Calculated properties

* Ca₅Sn₂P₆ in Pbam: DFT-r2SCAN B/G 2.09, compressional wave velocity 5.18 km s⁻¹, transverse sound velocity 2.80 km s⁻¹, mean sound velocity v_m 3.13 km s⁻¹, Debye temp. 323 K, amorphous limit of the lattice thermal conductivity 0.72 W m⁻¹ K⁻¹
* V₂WCr in Immm: DFT-r2SCAN modulus of elasticity in shear 57.6 GPa, Young's modulus 160 GPa, Poisson's ratio ν 0.39, density ρ 10.5 g/cm³, bulk modulus 245 GPa, elastic anisotropy index Aᵁ 1.6
* BaScSb in I4/mmm: r2SCAN+rVV10 partial DOS of Ba 5d states at E_F per eV and Ba atom 0.83, partial DOS of Sc 3d states at E_F per eV and Sc atom 0.88, partial DOS of Sb 5s states at E_F per eV and Sb atom 0.011, partial DOS of Sb 5p states at E_F per eV and Sb atom 0.062
* Na5Al(PO4)2F2 in P-3: DFT-r2SCAN n(Al 3p) per atom summed over filled states 0.7, VBM-referenced center of mass of the occupied Al 3p partial DOS -5.48 eV, n(P 3p) per atom summed over filled states 1.1, VBM-referenced center of mass of the occupied P 3p partial DOS -4.75 eV, n(O 2p) per atom summed over filled states 5.1, VBM-referenced center of mass of the occupied O 2p partial DOS -2.45 eV
* Bi2CuZrS5 in Cmc21: r2SCAN+rVV10 minimum Cu–S interatomic distance 2.28 Å, minimum Zr–S interatomic distance 2.46 Å, minimum Bi–S interatomic distance 2.66 Å
* SnGe3Te4 in R3m: DFT-r2SCAN r²SCAN bandgap excluding SOC 0.11 eV
* Sr3PdIn3Sn2 in P-62m: DFT-r2SCAN CIELAB lightness 79, CIELAB a* (+ red, − green) 3, CIELAB b* (+ yellow, − blue) 6, chroma (C*_ab) 7
* CuNiO₂ in P6₃/mmc: r2SCAN+U mean Bader charge on copper atoms 0.66 e, mean Bader charge on nickel atoms 1.43 e, mean Bader charge on oxygen atoms -1.04 e
* C13H10Cl2O3S in P-1: r2SCAN+rVV10 n(S 3p) per atom summed over filled states 1.4, VBM-referenced center of mass of the occupied S 3p partial DOS -7.08 eV, n(Cl 3p) per atom summed over filled states 5.1, VBM-referenced center of mass of the occupied Cl 3p partial DOS -2.79 eV
* SrMg₆Ag₆ in Immm: DFT-r2SCAN R(450 nm) 74 %, R(550 nm) 86 %, R(633 nm) 87 %, R(650 nm) 88 %
* LaSc2Pt4Al in R-3m: DFT-r2SCAN abs(C_Q) for Sc 21.4 MHz, highest Sc NQR frequency 4.59 MHz, V_zz at the Al nucleus -0.11 ×10²¹ V/m², quadrupole asymmetry parameter for aluminum 0.00, abs(C_Q) for Al 0.395 MHz, highest Al NQR frequency 0.118 MHz
* Cs₃HfF₇ in Cm: DFT-HSE06 calculated smallest direct band-gap energy E_g,dir 7.65 eV, bandgap calculated with spin–orbit coupling (SOC) 7.60 eV, calculated minimum direct band gap with spin-orbit coupling 7.65 eV
* InSnVF₆ in P1: r2SCAN+U+rVV10 bulk modulus B 26 GPa
* SrMnCr2O8 in P-3m1: r2SCAN+U mean combined spin moment of each Mn atom and the polarization it induces 5 μB
* Y₂NiPd₃Ge₄ in P-4m2: DFT-r2SCAN n(Y 4d) per atom summed over filled states 2.0, Y 4d-band center vs. E_F (occupied states) -2.51 eV, n(Ni 3d) per atom summed over filled states 8.9, Ni 3d-band center vs. E_F (occupied states) -1.82 eV, n(Pd 4d) per atom summed over filled states 9.2, Pd 4d-band center vs. E_F (occupied states) -3.97 eV
* Hf₃NbSn₂C₂ in P3m1: DFT-r2SCAN DOS at the Fermi level 0.45 per eV per atom